Simulation summary

formula; space group; case; functional; remark; surface energy [J/m2]
Nb2TaCN2; I4mm; (110) surface, 6.6 Å film; MACE-MPA-0 (machine-learned potential); -; 1.39
(10-10) hexagonal iron germanide surface; -; d_slab = 10.0 Å; DFT-LDA; doubtful: it includes the strain energy of another functional's geometry; 2.18
(11-20) ordered AlP0.25As0.5Sb0.25 surface; R3m; d_slab = 4.1 Å; MACE-MPA-0 (machine-learned potential); -; 0.55
(11-20) rubidium hexafluoroantimonate surface; R-3; d_slab = 15.5 Å; r²SCAN+D3(BJ)-ATM; -; 0.18
(10-11) NbCo6Ge6 surface; P6/mmm; d_slab = 11.2 Å; DFT (PBE); doubtful: it includes the strain energy of another functional's geometry; 1.72
InAlPAs; R3m; (11-20) surface, 12.4 Å film; DFT (PBE); -; 0.52
MoOs; P-6m2; (11-20) surface, 5.5 Å film; PET-OMAD-S (machine-learned potential); -; 3.13
In3Ga2As5; Cm; (010) surface, 8.5 Å film; PET-OMAD-S (machine-learned potential); -; 0.54